DFT results

crystal, space group, case, method, remark, E_surf [J/m^2]
(010) HfTaNbC3 surface, No. 44, 9.0 Å thick film, rev-vdW-DF2, doubtful: it includes the strain energy of another functional's geometry, 1.91
InAlN2, Pna21, "(010) surface, 10.0 Å film", r²SCAN, -, 1.96
(100) Ca3GaAl2Sb surface, No. 44, 10.8 Å thick film, DFT-LDA, doubtful: it includes the strain energy of another functional's geometry, 0.89
AgInTe2, R3m, "(11-20) surface, 9.2 Å film", r2SCAN+D3(BJ), doubtful: it includes the strain energy of another functional's geometry, 0.31
(11-20) CuPt-ordered InP0.5As0.5 surface, No. 160, 6.3 Å thick film, rSCAN, doubtful: it includes the strain energy of another functional's geometry, 0.67
(010) H-LaBO3 surface, -, 10.3 Å thick film, GGA-PBE, -, 0.96
galena (PbS), No. 225, "(110) facet, 6.4 Å thick film", CHGNet 0.3.0 (machine-learned potential), -, 0.23
(110) CsRbSnBr6 surface, No. 216, 15.7 Å thick film, MACE-MPA-0 (machine-learned potential), -, 0.06